DFT results

Compound  System  Method  Remark  log₁₀ of uptake rate on oxidized Co over SiOCH (lower limit, 150 °C)  log₁₀ of uptake rate on oxidized Co over SiOCH (lower limit, 250 °C)  log₁₀ of uptake rate on oxidized Co over SiOCH (lower limit, 350 °C)  Upper limit of log10 of the uptake rate on oxidised Co over that on SiOCH at 150 °C  Upper limit of log10 of the uptake rate on oxidised Co over that on SiOCH at 250 °C  Upper limit of log10 of the uptake rate on oxidised Co over that on SiOCH at 350 °C
wurtzite CoO(0001) with 5.7 bridging OH per nm² (a model of cobalt's native oxide) versus methylated amorphous SiO2 (a model of SiOCH), with 2.8 Si-CH3 and 1.4 OH per nm²  initial uptake of bis(ethylcyclopentadienyl)ruthenium after the inhibitor acetic acid (100 Pa; a full layer wherever it stays), precursor gas at 10 Pa  transition-state theory on optB88-vdW//r2SCAN+rVV10 (no better than guessing on published processes)  r2SCAN+rVV10 missed its lab check on sticking probabilities; first steps on ideal surfaces, not a film's selectivity; one patch of a glass that a learned potential made; the limits are for a further step that takes 1 s or no time; the slab may have a lower form; this approach missed its lab check on selectivity; this method nearly closes the oxide's gap; uptake on oxidised Co is rough  -13.2  -14.2  -14.8  -1.8  -2.5  -2.9